DFT results

Within RPBE + transition-state theory with a kT/h prefactor, a C dangling bond (backed by three Si) near the interface of Al2O3 on 4H-SiC(0001) (0.9 Å into the 4H-SiC from interface 2, the C face, (000-1), of 4H-SiC against Al2O3, total charge 0, reaction: C-H + H′2 → C-H′ + HH′) (remark: one path at one site in one model; the same calculation in HSE06 missed its lab check) is found to have a log10 of the zero-point-corrected forward rate per second (at 125 °C) of -1.9, a log10 of the zero-point-corrected forward rate per second (at 400 °C) of 4.4, a log10 of the zero-point-corrected reverse rate per second (at 125 °C) of -1.9 and a log10 of the zero-point-corrected reverse rate per second (at 400 °C) of 4.4.
Within RPBE + transition-state theory with a kT/h prefactor, regular Si–O bond near the interface between amorphous SiO2 and amorphous Y2O3 on top of it (0.7 Å into the amorphous SiO2 from interface 1, total charge 0, reaction: Si-O + H2 → Si-H + H-O) (remark: one path at one site in one model; may include a change elsewhere in the stack; not checked against measurements) is found to have a log10 of the zero-point-corrected forward rate per second (at 125 °C) of -3.3, a log10 of the zero-point-corrected forward rate per second (at 400 °C) of 3.6, a log10 of the zero-point-corrected reverse rate per second (at 125 °C) of -1.7 and a log10 of the zero-point-corrected reverse rate per second (at 400 °C) of 4.5.
oxygen vacancy near the interface of germanium (001) with HfO2 (0.4 Å into the amorphous HfO2 from interface 1, the upper (001) face of Ge against HfO2, total charge +2, reaction: H in the O vacancy + H on a nearby anion → the vacancy + H2) was studied in r2SCAN + transition-state theory with a kT/h prefactor (remark: one path at one site in one model; not checked against measurements), where its log10 of the zero-point-corrected forward rate per second (at 125 °C) equals -7.5, its log10 of the zero-point-corrected forward rate per second (at 400 °C) equals 1.1, its log10 of the zero-point-corrected reverse rate per second (at 125 °C) equals 2.0 and its log10 of the zero-point-corrected reverse rate per second (at 400 °C) equals 6.7.
a Ga dangling bond (backed by three N) near the interface of SiO2 on the polar faces of Al0.25Ga0.75N (0.6 Å into the Al0.25Ga0.75N from interface 1, the metal face, (0001), of Al0.25Ga0.75N against SiO2, total charge 0, reaction: among the atoms of Ga• + NH3, a step that breaks N-H and forms Ga-H) was studied in HSE06 + transition-state theory with a kT/h prefactor (remark: one path at one site in one model; a more direct path may be much lower; not checked against measurements), where its log10 of the zero-point-corrected forward rate per second (at 125 °C) equals -3.5 and its log10 of the zero-point-corrected forward rate per second (at 400 °C) equals 3.4.
Within RPBE + transition-state theory with a kT/h prefactor, a regular Hf-O bond near the interface of HfO2 on In-terminated InAs(001) (3.2 Å into the amorphous HfO2 from interface 1, the upper cation-terminated (001) face of InAs against HfO2, total charge 0, reaction: among the atoms of Hf-O + H2, a step that breaks In-O, In-O, O-Hf, O-Hf, Hf-O and H-H and forms In-O, In-H, O-Hf, O-H, O-Hf, Hf-O and Hf-O) (remark: one path at one site in one model; a more direct path may be much lower; not checked against measurements) is found to have a log10 of the zero-point-corrected forward rate per second (at 125 °C) of 5.5, a log10 of the zero-point-corrected forward rate per second (at 400 °C) of 8.8, a log10 of the zero-point-corrected reverse rate per second (at 125 °C) of 8.6 and a log10 of the zero-point-corrected reverse rate per second (at 400 °C) of 10.6.
a Ge dangling bond back-bonded to three Ge atoms near the Al2O3/Ge(001) interface (0.6 Å into the Ge from interface 2, the lower (001) face of Ge against Al2O3, total charge -1, reaction: Ge-H + H in a bond of the channel → bare Ge + H2) was studied in HSE06 + transition-state theory with a kT/h prefactor (remark: one path at one site in one model; the bonds that change differ from those named; not checked against measurements), where its log10 of the zero-point-corrected forward rate per second (at 125 °C) equals 6.1 and its log10 of the zero-point-corrected forward rate per second (at 400 °C) equals 9.1.
silicon dangling bond with two Si neighbors and one O neighbor, near the interface between Si(001) and HfSiO4 (0.7 Å into the Si from interface 1, the upper (001) face of Si against HfSiO4, total charge -1, reaction: Si-H → H in one of that atom's back bonds) was studied in HSE06 + transition-state theory with a kT/h prefactor (remark: one path at one site in one model; a carrier stays in the bands, so the reacting atoms have another charge; this method missed its lab check), where its log10 of the zero-point-corrected forward rate per second (at 125 °C) equals -12.2 and its log10 of the zero-point-corrected forward rate per second (at 400 °C) equals -1.7.
Within RPBE + transition-state theory with a kT/h prefactor, an O₂Si≡Si• centre near the SiO2/Si(111) interface (1.4 Å into the amorphous SiO2 from interface 1, total charge 0, reaction: Si-H + H′2 → Si-H′ + HH′) (remark: one path at one site in one model; the same calculation in HSE06 missed its lab check) is found to have a log10 of the zero-point-corrected forward rate per second (at 125 °C) of -11.1, a log10 of the zero-point-corrected forward rate per second (at 400 °C) of -1.0, a log10 of the zero-point-corrected reverse rate per second (at 125 °C) of -11.0 and a log10 of the zero-point-corrected reverse rate per second (at 400 °C) of -1.0.